Calculated properties

PBEsol on HSE06 geometries predicts that Si on N's site next to a vacancy of N in β-Si3N4 (P63/m) (charge -3, spin 1/2, on the N site with 3 Si at a mean 1.74 Å and the N site with 3 Si at a mean 1.74 Å, about C1 symmetry, nucleus: Si with 3 Si at 2.18 to 2.20 Å, part of the defect, 3.39 Å from the atom with the most spin) has a N↑ − N↓ in the atom's Voronoi cell of 0.047 electrons.
HSE06 predicts that interstitial N in 4H-SiC (P63mc) (4H polytype, charge +2, spin 1/2, about Cs symmetry, nucleus: Si with 3 C at 1.83 to 1.86 Å and 1 N at 1.84 Å, 1.84 Å from the atom with the most spin, mean of 2 alike) has a N↑ − N↓ in the atom's Voronoi cell of -0.001 electrons, a s-orbital spin population in the atom's PAW sphere of -0.001 electrons, a local p-channel spin population (PAW-sphere projection) of -0.004 electrons and a d contribution to the site's PAW-sphere spin magnetisation of 0.003 electrons.
PBEsol on HSE06 geometries gives the Al–N complex (Al_Si–N_O) in alpha-quartz SiO2 (P3_221, #154) (charge +1, spin 1/2, about C1 symmetry, nucleus: Si with 4 O at 1.58 to 1.73 Å, 2.84 Å from the atom with the most spin) a N↑ − N↓ in the atom's Voronoi cell of 0.006 electrons.
PBEsol on HSE06 geometries gives a Ge vacancy defect (Vac_Ge) in zinc-blende SiGe (an ordered alloy, charge -1, spin 1/2, about Cs symmetry, nucleus: Ge with 4 Si at 2.40 to 2.46 Å, 2.46 Å from the atom with the most spin) (remark: a lower, rearranged state exists; the state is in doubt; the ground state is unsure) a N↑ − N↓ in the atom's Voronoi cell of 0.047 electrons.
HSE06 gives the C–vacancy complex (C_O–Vac_O) in monoclinic HfO2 (P2_1/c, #14) (charge +1, spin 1/2, on the O site with 4 Hf at a mean 2.20 Å and the O site with 3 Hf at a mean 2.08 Å, about C1 symmetry, nucleus: Hf with 6 O at 2.05 to 2.23 Å and 1 C at 2.34 Å, 2.34 Å from the atom with the most spin) (remark: this charge is never the stable one) a N↑ − N↓ in the atom's Voronoi cell of 0.049 electrons, a s-orbital spin population in the atom's PAW sphere of 0.002 electrons, a local p-channel spin population (PAW-sphere projection) of 0.007 electrons and a d contribution to the site's PAW-sphere spin magnetisation of 0.029 electrons.
PBEsol on HSE06 geometries predicts that the Au–F complex (Au_Si–F_i) in Si (charge -1, spin 1/2, about Cs symmetry, nucleus: Si with 3 Si at 2.31 to 2.33 Å and 1 Au at 2.34 Å, 4.03 Å from the atom with the most spin, mean of 2 alike) (remark: a mean over unlike nuclei or directions; sensitive to the k-mesh) has a N↑ − N↓ in the atom's Voronoi cell of 0.049 electrons.
HSE06 predicts that O on N's site next to interstitial H in wurtzite AlN (P63mc) (charge +1, spin 1/2, about Cs symmetry, nucleus: Al with 4 N at 1.88 to 1.90 Å, 3.96 Å from the atom with the most spin, mean of 2 alike) (remark: this charge is never the stable one) has a N↑ − N↓ in the atom's Voronoi cell of 0.013 electrons, a s-orbital spin population in the atom's PAW sphere of 0.003 electrons, a local p-channel spin population (PAW-sphere projection) of 0.007 electrons and a d contribution to the site's PAW-sphere spin magnetisation of 0.002 electrons.
r2SCAN on HSE06 geometries predicts that the C–vacancy complex (C_N–Vac_O) in sinoite (Si2N2O) (charge 0, spin 1/2, about C1 symmetry, nucleus: C with 3 Si at 1.81 to 1.84 Å, part of the defect and with the most spin) has a N↑ − N↓ in the atom's Voronoi cell of 0.770 electrons.
PBEsol on HSE06 geometries predicts that Tc on Ga's site in InGaZnO4 (P2/m) (Ga and Zn ordered in rows, charge +2, spin 1, about Cs symmetry, nucleus: Tc with 5 O at 1.78 to 2.10 Å, part of the defect and with the most spin) has a N↑ − N↓ in the atom's Voronoi cell of 1.341 electrons.
PBEsol on HSE06 geometries predicts that the vacancy–vacancy complex (Vac_O–Vac_Sn) in cassiterite (SnO2) (charge -1, spin 1/2, about C1 symmetry, nucleus: Sn with 6 O at 2.06 to 2.09 Å, 3.58 Å from the atom with the most spin) has a N↑ − N↓ in the atom's Voronoi cell of -0.001 electrons.